Simulation summary

crystal & symmetry & method & remark & ΔH$_{mix}$ relative to Sc$_4$CPb$_2$ (I4/mmm) and Sc$_4$CBi$_2$ (I4/mmm) [meV atom⁻¹] \\
\hline
Sc$_4$CBiPb & Cmcm & r²SCAN+rVV10+SOC & doubtful: it includes the strain energy of another functional's geometry & -6.101 \\